compound  symmetry  theory  result
InCd$_2$LiS$_4$  I$\bar{4}$2m, no. 121  r2SCAN shifted to the HSE06 gap  long-wavelength refractive index 2.22; high-frequency dielectric constant 4.93; n at 589 nm 2.35; long-wavelength Δn 0.005; birefringence Δn at 589 nm 0.006; E$_{onset}$ (direct absorption, α = 1/μm) 2.73 eV
Mn$_2$BiRbCl$_8$  P$\bar{1}$, no. 2  r2SCAN+U+rVV10 shifted to the HSE06 gap  long-wavelength refractive index 1.87; high-frequency dielectric constant 3.49; n at 589 nm 1.93; long-wavelength Δn 0.054; birefringence Δn at 589 nm 0.065; Abbe no. 21
Yb6NpO12  R-3  r2SCAN shifted to the HSE06 gap  long-wavelength refractive index 2.02; high-frequency dielectric constant 4.08; n at 589 nm 2.07; long-wavelength Δn 0.050; birefringence Δn at 589 nm 0.052; Abbe no. 27
K$_5$SbO$_4$F$_2$  Amm2, no. 38  r2SCAN shifted to the HSE06 gap  long-wavelength refractive index 1.54; high-frequency dielectric constant 2.37; n at 589 nm 1.56; long-wavelength Δn 0.004; birefringence Δn at 589 nm 0.005; Abbe no. 40
AgRb$_3$Te$_2$  R$\bar{3}$c, no. 167  r2SCAN+rVV10 shifted to the HSE06 gap  long-wavelength refractive index 1.99; high-frequency dielectric constant 3.94; n at 589 nm 2.12; long-wavelength Δn 0.269; birefringence Δn at 589 nm 0.351; Abbe no. 9.3
RbAsF$_6$  R$\bar{3}$m, no. 166  r2SCAN shifted to the HSE06 gap  long-wavelength refractive index 1.40; high-frequency dielectric constant 1.95; n at 589 nm 1.40; long-wavelength Δn 0.000; birefringence Δn at 589 nm 0.000; Abbe no. 110
CrGeSbO$_6$  P4$_2$nm, no. 102  r2SCAN+U shifted to the HSE06 gap  long-wavelength refractive index 2.01; high-frequency dielectric constant 4.05; n at 589 nm 2.05; long-wavelength Δn 0.117; birefringence Δn at 589 nm 0.122; Abbe no. 37
KBaIrH6  F-43m  r2SCAN shifted to the HSE06 gap  long-wavelength refractive index 1.87; high-frequency dielectric constant 3.49; n at 589 nm 1.91; Abbe no. 30; E$_{onset}$ (direct absorption, α = 1/μm) 4.69 eV; theoretical absorption edge offset above E$_g$ 0.32 eV
CsKNa2S2  P4mm  r2SCAN+rVV10 shifted to the HSE06 gap  long-wavelength refractive index 1.89; high-frequency dielectric constant 3.56; n at 589 nm 1.96; long-wavelength Δn 0.024; birefringence Δn at 589 nm 0.027; Abbe no. 17
Cs2LiInP2  Ibam  r2SCAN+rVV10 shifted to the HSE06 gap  long-wavelength refractive index 2.58; high-frequency dielectric constant 6.67; n at 589 nm 2.93; long-wavelength Δn 0.153; birefringence Δn at 589 nm 0.301; E$_{onset}$ (direct absorption, α = 1/μm) 2.20 eV
GaYSrS$_4$  P2$_1$/m, no. 11  r2SCAN shifted to the HSE06 gap  long-wavelength refractive index 2.30; high-frequency dielectric constant 5.28; n at 589 nm 2.40; long-wavelength Δn 0.078; birefringence Δn at 589 nm 0.080; Abbe no. 17
Eu$_6$TeO$_{12}$  R$\bar{3}$, no. 148  r2SCAN shifted to the HSE06 gap  long-wavelength refractive index 2.03; high-frequency dielectric constant 4.14; n at 589 nm 2.12; long-wavelength Δn 0.092; birefringence Δn at 589 nm 0.103; Abbe no. 14